DFT results

Fe2SeTe (P-6m2)
functional: PET-OMat-S (machine-learned potential)
cell volume per atom: 18.1 Å³/atom

RuCr2NbC2 (P4mm)
functional: PBE
calculated energy gap: 0.00 eV

MoSSe, sheet, two layers, turned 180°, Se over S
functional: HSE06
calculated Eg^dir: 1.488 eV

Pb4TeSSe2 (P2_1/m), 2 + 2 superlattice
functional: PBEsol
average distance from S to its 6 nearest neighbors: 2.983 Å
average distance from Te to its 6 nearest neighbors: 3.175 Å

WSiC2 (P6_3mc)
functional: PBE
density of electronic states g(E) within roughly 0.4 eV on either side of the Fermi level: 0.391 states/eV per atom

InAl3As4 (Amm2)
functional: r2SCAN
calculated energy gap: 1.57 eV

CrTiN2 (P4/mmm), 3 + 3 superlattice
functional: MACE-MPA-0 (machine-learned potential)
remark: not the ground state
cell volume per atom: 9.3 Å³/atom

MgLi (P-3m1), 4 + 4 superlattice
functional: PBEsol
remark: doubtful
cell volume per atom: 21.4 Å³/atom

MoZr2HfN4 (Cm)
functional: LDA
density of electronic states g(E) within roughly 0.4 eV on either side of the Fermi level: 0.485 states/eV per atom

LiCdB2 (P-6m2), 1 + 1 superlattice
functional: PET-OMat-S (machine-learned potential)
ω_max(Γ) of the simulation cell: 1295 1/cm

W3Mo (R-3m)
functional: r2SCAN
formation enthalpy: 0.00 eV atom⁻¹

Ta2AgLiO6 (R32), 1 + 1 superlattice
functional: PBE
remark: doubtful: it includes the strain energy of another functional's geometry
formation enthalpy: -2.30 eV atom⁻¹